Computed values

crystal, space group, method, result
Na4HgSe3, Cc, r2SCAN+rVV10, cell volume per atom 28 A^3/atom
Ga2AsS4, P4/nnc, HSE06, computed minimum direct band gap 2.96 eV; bandgap calculated with spin–orbit coupling (SOC) 2.80 eV
Na2LiAg3Cl6, C2/m, r²SCAN, cell volume per atom 21 A^3/atom
Hf2ZrNi4Sb4, I-42m, r2SCAN shifted to the HSE06 gap, static refractive index n(0) 4.13; high-frequency dielectric constant ε∞ 17.1; index of refraction n for 589 nm light 5.28; long-wavelength refractive-index anisotropy 0.048; optical birefringence at 589 nm 0.147; energy at which direct absorption first reaches 1 per micrometre 1.29 eV
Y5Mo2O12, Pmn21, r2SCAN+U, single-crystal elastic constant C44 55.4 GPa; single-crystal elastic constant C55 67.2 GPa; single-crystal elastic constant C66 80.9 GPa
LaYRhIr, F-43m, r²SCAN, ε′(633 nm) -1.6; Im(ε) at 633 nm 15
RhPt6Ga, Fmmm, r²SCAN, cell volume per atom 15 A^3/atom
Sb2Se3, R-3c, r2SCAN+rVV10, n(Sb 5s) per atom summed over filled states 1.9; mean energy of the filled antimony 5s states measured from the valence band edge -9.06 eV; n(Sb 5p) per atom summed over filled states 2.4; n(Se 4p) per atom summed over filled states 4.5; mean energy of the filled selenium 4p states measured from the valence band edge -3.21 eV
Mg3HfFe8, R3m, r²SCAN, mean Bader charge on magnesium atoms 1.56 e; mean Bader charge on hafnium atoms 1.26 e; mean Bader charge on iron atoms -0.74 e
Nb2WSeS5, Cm, r2SCAN+rVV10, mean Bader basin volume V_Bader of Nb 12.5 Å^3; mean Bader basin volume V_Bader of W 13.7 Å^3; mean Bader basin volume V_Bader of Se 24.4 Å^3; mean Bader basin volume V_Bader of S 22.5 Å^3
Ti2WSn, P4/mmm, r²SCAN, incompressibility 157 GPa
Cs2RbMn2F7, I4/mmm, r2SCAN+U, "first-order pressure coefficient of the electronic gap 54.2 meV/GPa; computed slope of Eg versus the natural logarithm of volume -2.46 eV; computed direct band gap deformation potential ∂Eg,dir/∂ln V -2.48 eV; relative change in magnetic moment per unit volumetric strain, (dM/M)/(dV/V) 0.04; bulk modulus (K) 45.3 GPa"
TiRuGe, Ima2, r²SCAN, mean Bader basin volume V_Bader of Ti 10.1 Å^3; mean Bader basin volume V_Bader of Ru 18.0 Å^3; mean Bader basin volume V_Bader of Ge 16.4 Å^3
NaPa2Cl11, Ibam, r2SCAN+rVV10, n(Pa 6d) per atom summed over filled states 2.5; n(Pa 5f) per atom summed over filled states 1.6; mean energy of the filled protactinium 5f states measured from the valence band edge -1.13 eV; n(Cl 3p) per atom summed over filled states 5.2; mean energy of the filled chlorine 3p states measured from the valence band edge -1.36 eV
Ba2Po3, P-1, r2SCAN+rVV10, heat of formation -1.4 eV per atom
CaScO(BO3), Pnma, r²SCAN, Pugh's ratio B/G 2.21; longitudinal sound velocity 7.71 km s⁻¹; shear wave velocity 4.09 km s⁻¹; Debye-averaged speed of sound 4.57 km s⁻¹; θ_Debye 603 K; minimum lattice thermal conductivity κ_min 1.7 W/m-K
orthorhombic palladium diselenide, Pbca, HSE06 + SOC, conduction-band effective mass along the lightest axis 0.30 mₑ; me* (heaviest direction) 0.62 mₑ; me* (DOS) 0.91 mₑ; 300 K effective density of conduction-band states NC 2.2e+19 cm⁻³; hole effective mass 0.57 mₑ; smallest principal hole effective mass 0.23 mₑ
Ni2TaIn, P4/mmm, r²SCAN, interband ε2 averaged over 800–2500 nm 21
KTlHg2Cl6, C2/c, r2SCAN+rVV10, computed minimum direct band gap 2.94 eV; bandgap calculated with spin–orbit coupling (SOC) 2.88 eV
ZrRuPdIn, F-43m, r²SCAN, bare conduction-electron plasma energy Ep 4.49 eV; ħω of the lowest plasmon 13.65 eV; solar absorptance of an opaque sample 47 %; visible transmittance T_vis at a film thickness of 10 nm 25 %; interband ε2 averaged over 800–2500 nm 25
C5H5NO5S, P212121, r2SCAN+rVV10, S quadrupolar coupling constant CQ (absolute value) 10.9 MHz; max. NQR freq. (S) 5.89 MHz
Ba4Au2In, Cmmm, r²SCAN, EFG Vzz (In) 8.89 ×10²¹ V/m²; EFG asymmetry (In) 0.20; In quadrupolar coupling constant CQ (absolute value) 166 MHz; max. NQR freq. (In) 27.6 MHz
cubic chromium nitride, -, GW (G₀W₀@HSE06), computed minimum direct band gap 2.01 eV; bandgap calculated with spin–orbit coupling (SOC) 1.51 eV; quasiparticle renormalization factor Z at the VBM 0.75; quasiparticle weight at the conduction band minimum 0.75
Sc3Nb2WC6, C2/m, r²SCAN, incompressibility 247 GPa